First-principles data

r2SCAN gives an O atom (bonded to 2 In, 1 Ga and 1 Zn; 3.09 Å from the defect) at interstitial H (charge -1; as a hydroxyl; nearest metals Zn at 2.6 Å, In at 2.9 Å, In at 2.9 Å, Ga at 3.0 Å and In at 3.1 Å) in amorphous In-Ga-Zn-O (In:Ga:Zn = 3:1:1) (remark: such values missed their lab check; a learned potential made the glass; it may ionize in a larger cell; metals trap two of the electrons, and in HSE06 such forms are almost never as stable as charge +1) a ¹⁷O C_Q of 2.94 MHz and an asymmetry parameter η of the electric field gradient tensor of 0.46.
r2SCAN predicts that an O atom (bonded to 4 Zn; 3.59 Å from the defect) at an O vacancy (charge 0; the missing O was bonded to 2 In and 2 Zn; nearest metals In at 1.5 Å, In at 2.0 Å, Zn at 2.5 Å, Zn at 2.9 Å and Zn at 3.0 Å) in amorphous In-Zn oxide (In:Zn = 1:3) (remark: such values missed their lab check; a learned potential made the glass; includes a lasting rearrangement of the glass) has a ¹⁷O C_Q of 1.95 MHz and an asymmetry parameter η of the electric field gradient tensor of 0.68.
r2SCAN gives an O atom (bonded to 2 Ga and 2 Zn; to 1 Ga and 2 Zn without the defect; 2.54 Å from the defect) at interstitial H (charge -1; as H on metal; nearest metals Ga at 1.6 Å, Zn at 2.5 Å, Zn at 3.0 Å, Zn at 3.1 Å and Zn at 3.2 Å) in amorphous gallium zinc oxide with an atomic Ga:Zn ratio of 2:1 (remark: such values missed their lab check; a learned potential made the glass; usually not the lowest form at this charge) a ¹⁷O C_Q of -3.48 MHz and an asymmetry parameter η of the electric field gradient tensor of 0.13.
r2SCAN gives an O atom (bonded to 3 In at 2.05 to 2.15 Å) in amorphous indium zinc oxide with an atomic In:Zn ratio of 5:1 (no defects, quench #6) (remark: such values missed their lab check; a learned potential made the glass) a ¹⁷O C_Q of 4.27 MHz and an asymmetry parameter η of the electric field gradient tensor of 0.58.